First-principles data

Within r²SCAN+SOC, bcc tungsten (remark: doubtful) is found to have a density of states within about 0.4 eV of the Fermi level of 0.455 states/eV per atom.